At the hybrid DFT (HSE06) level, C6HfSi4Zr in No. 8 shows a mean distance from Hf to its 4 nearest neighbours of 2.164 Å and a mean distance from Zr to its 4 nearest neighbours of 2.177 Å. At the DFT (r2SCAN) level, Ba2HfTiRh2P4 in C222 shows a mean distance from Hf to its 4 nearest neighbours of 2.524 Å.